Calculated properties

At the transition-state theory on r2SCAN+rVV10 level, the reaction MoO2Cl2 → MoO2Cl* + Cl* at a full inhibitor layer of trimethoxy(propyl)silane (bound by Si(nPr)(OMe)3 → SiC5H13O2* + CH3O*; 1.3 per nm²), less one molecule per cell, on clean C54-TiSi2(001) surface (1.57 nm² surface unit cell, gas-phase pressure of 10 Pa) (remark: not checked against measurements; an upper limit; the inhibitors move aside, over an unknown barrier; the slab has a lower form; with estimated vibrations) shows a log10 γ (γ = reaction probability per collision) at 400 °C of 0.0.

According to r2SCAN, the Ni vacancy at the Si-terminated NiSi(011) surface (MnP structure) (ideal surface with the energetically preferred termination) (remark: not checked against measurements) has an E_f^eff at 300 °C (relative to stoichiometric bulk) of 0.77 eV.

At the r2SCAN+rVV10 level, the reaction Si-H* + MoO2Cl2 → Si-(MoO2Cl2·H)* on 2×1-reconstructed Si(100) with both atoms of each dimer terminated by one H apiece (simulation cell cross-section 1.18 nm²) shows a H–Mo separation at the saddle point for the bond that forms of 1.85 Å, an O–Si separation at the saddle point for the bond that forms of 1.96 Å, a d_TS(Si–H) of the bond cleaved in the reaction of 1.66 Å and a lower limit on the imaginary-mode wavenumber at the TS of 81 cm⁻¹.

At the ωB97M-V//PBE0-D3(BJ) level, the gas-phase reaction BiPh3 + H2O → BiPh2(OH) + C6H6 (remark: not checked against measurements; the barrier from the reactants' complex may be much higher) shows a one-step enthalpic barrier at 298 K, measured from the isolated reactants of 136.9 kJ/mol, a ΔG‡ (298 K, 1 bar), one step, relative to separated reactants of 182 kJ/mol, a ΔG‡ (500 K, 1 bar), one step, relative to separated reactants of 213 kJ/mol and a ΔG‡ (700 K, 1 bar), one step, relative to separated reactants of 243 kJ/mol.

At the r2SCAN level, an O atom (bonded to 2 In and 2 Zn; 3.08 Å from the defect) at an O vacancy (charge 0; the missing O was bonded to 2 In and 1 Ga; nearest metals In at 1.7 Å, In at 1.8 Å, Ga at 2.2 Å, Ga at 2.9 Å and In at 3.4 Å) in underdense amorphous InGaZnO4 of density 5.24 g/cm³ (remark: such values missed their lab check; a learned potential made the glass) shows a ¹⁷O NMR quadrupolar coupling parameter C_Q of 2.92 MHz and a quadrupole asymmetry parameter η of 0.47.

According to ωB97M-V/SMD//B3LYP-D4 with no outer waters and a literature proton hydration energy, the aqueous equilibrium [Ga(OH)(H2O)5]²⁺ ⇌ [Ga(OH)2(H2O)4]⁺ + H⁺ (remark: this method missed its lab check; the method's mean absolute error on like measurements is 4.1 log units) has a pK_a at 25 °C of -1.5 and a standard reaction free energy ΔG° at 25 °C of -8.4 kJ/mol.

According to HSE06, Br_ad on free-standing ML 2H-WSe2 has a favored charge state with the Fermi energy at the gap centre of -1 e, a most positive thermodynamically stable charge of 0.00 e and a most negative stable charge state of -1 e.

At the r2SCAN level, Al diffusion by exchange with a vacancy in osmium (space group P6_3/mmc, No. 194) (Os-site substitutional–vacancy pair, vacancy also on the Os site) (remark: this method missed its lab check on differences between solutes) shows an E_a for diffusion, equilibrium c_v of 5.94 eV and an activation energy for diffusion with a frozen-in vacancy concentration of 2.67 eV.